First-principles data

4H-silicon carbide, complex formed by substitutional P on the Si site and substitutional vanadium on the Si site, 4H polytype, charge 0, spin 1, on the quasi-cubic site of Si and the quasi-cubic site of Si, about C1 symmetry, nucleus: Si with 4 C at 1.85 to 1.90 Å, 3.04 Å from the atom with the most spin | r²SCAN on HSE06 geometries (remark: the isotropic part lacks core polarization) | isotropic hyperfine constant a(²⁹Si) -18.7 MHz | anisotropic ²⁹Si hyperfine constant b (A∥ = a + 2b) -0.79 MHz
diamond cubic Si in Fd-3m, In on Si's site next to S on Si's site, charge 0, spin 1/2, about C3v symmetry, nucleus: Si with 4 Si at 2.36 to 2.37 Å, 5.87 Å from the atom with the most spin, mean of 6 alike | DD-PBE0 on HSE06 geometries (remark: probably depends on the cell's size; the isotropic part lacks core polarization) | isotropic hyperfine constant a(²⁹Si) -19.3 MHz | anisotropic ²⁹Si hyperfine constant b (A∥ = a + 2b) -0.55 MHz
HfSiO4 in I41/amd, La on Hf's site next to P on Si's site, charge +1, spin 1/2, about C2v symmetry, nucleus: Si with 4 O at 1.61 to 1.62 Å, 4.18 Å from the atom with the most spin, mean of 2 alike | PBEsol on HSE06 geometries (remark: not a gapped ground state in this method; the isotropic part lacks core polarization) | isotropic hyperfine constant a(²⁹Si) 3.72 MHz | anisotropic ²⁹Si hyperfine constant b (A∥ = a + 2b) -0.32 MHz
zinc-blende SiGe in F-43m, interstitial Mn, an ordered alloy, charge +2, spin 5/2, about Td symmetry, nucleus: Si with 4 Ge at 2.40 to 2.47 Å and 1 Mn at 2.51 Å, 2.51 Å from the atom with the most spin, mean of 4 alike | r²SCAN on HSE06 geometries (remark: the isotropic part lacks core polarization) | isotropic hyperfine constant a(²⁹Si) 1.88 MHz | anisotropic ²⁹Si hyperfine constant b (A∥ = a + 2b) 1.09 MHz
orthorhombic disilicon dinitride oxide (Si2N2O) in Cmc21, Mn_Si center, charge 0, spin 3/2, about C1 symmetry, nucleus: Si with 1 O at 1.62 Å and 3 N at 1.71 to 1.73 Å, 3.03 Å from the atom with the most spin | r²SCAN on HSE06 geometries (remark: the isotropic part lacks core polarization) | isotropic hyperfine constant a(²⁹Si) -6.53 MHz | anisotropic ²⁹Si hyperfine constant b (A∥ = a + 2b) -0.90 MHz
β-silicon nitride in P63/m, Nb_Si center, charge -1, spin 1, about Cs symmetry, nucleus: Si with 4 N at 1.67 to 1.78 Å, 2.84 Å from the atom with the most spin | HSE06 hybrid DFT (remark: the isotropic part lacks core polarization) | isotropic hyperfine constant a(²⁹Si) -17.4 MHz | anisotropic ²⁹Si hyperfine constant b (A∥ = a + 2b) -0.42 MHz
monoclinic hafnium oxide, Si_Hf–W_Hf center, charge 0, spin 1, about C1 symmetry, nucleus: Si with 4 O at 1.65 to 1.72 Å, part of the defect, 3.65 Å from the atom with the most spin | HSE06 hybrid DFT (remark: the isotropic part lacks core polarization) | isotropic hyperfine constant a(²⁹Si) -9.92 MHz | anisotropic ²⁹Si hyperfine constant b (A∥ = a + 2b) -0.57 MHz
quartz (silica) in P3221, As_Si–Zr_Si center, charge 0, spin 1/2, about C1 symmetry, nucleus: Si with 4 O at 1.61 to 1.63 Å, 3.11 Å from the atom with the most spin | HSE06 hybrid DFT (remark: this charge is never the stable one; the isotropic part lacks core polarization) | isotropic hyperfine constant a(²⁹Si) -16.5 MHz | anisotropic ²⁹Si hyperfine constant b (A∥ = a + 2b) -2.78 MHz
monoclinic zirconia, Mg_Zr–Si_Zr center, charge -1, spin 1/2, about C1 symmetry, nucleus: Si with 4 O at 1.60 to 1.68 Å, part of the defect, 3.28 Å from the atom with the most spin | DD-PBE0 on HSE06 geometries (remark: this charge is never the stable one; the isotropic part lacks core polarization) | isotropic hyperfine constant a(²⁹Si) 1.52 MHz | anisotropic ²⁹Si hyperfine constant b (A∥ = a + 2b) -0.44 MHz
wurtzite aluminum nitride in P63mc, Si_Al–Zr_Al center, charge 0, spin 1, about C1 symmetry, nucleus: Si with 4 N at 1.71 to 1.79 Å, part of the defect, 3.2 Å from the atom with the most spin | HSE06 hybrid DFT (remark: the isotropic part lacks core polarization) | isotropic hyperfine constant a(²⁹Si) -22.8 MHz | anisotropic ²⁹Si hyperfine constant b (A∥ = a + 2b) 0.82 MHz
3C-gallium phosphide, Si_Ga–H_i center, charge +1, spin 1/2, about C3v symmetry, nucleus: Si with 1 H at 1.63 Å and 3 P at 2.24 Å, part of the defect, 3.25 Å from the atom with the most spin | HSE06 hybrid DFT (remark: this charge is never the stable one; the isotropic part lacks core polarization) | isotropic hyperfine constant a(²⁹Si) -300 MHz | anisotropic ²⁹Si hyperfine constant b (A∥ = a + 2b) -42.1 MHz